Task: estimate the LDA result for Mg2LaScMn4Al2 (space group C222).
Answer: magnetic moment per atom 0.45 Bohr magnetons per atom

Task: estimate the PBEsol result for MnCo5P (manganese cobalt phosphide) (space group P4/mmm).
Answer: magnetic moment per atom 0.29 Bohr magnetons per atom